the reaction Ru(CH3C(O)CHC(CH2)O)(acac)(CO)2* → Ru(acac)(CO)2* + CH3C(O)CHC(CH2)O* on Ru(10-15) (acac: acetylacetonate) was studied in rev-vdW-DF2 (remark: this method puts whole depositions too far uphill), where its ΔE of reaction with adsorbates at infinite separation equals -0.95 eV.